First-principles data

crystal, space group, theory, remark, energy relative to the composition-weighted average of In2Al2NP3 and Ga2Al2NP3 in their P3m1 forms [meV per atom]
monoclinic In3GaAl4N2P6, #8, HSE06, doubtful: it includes the strain energy of another functional's geometry, 38.48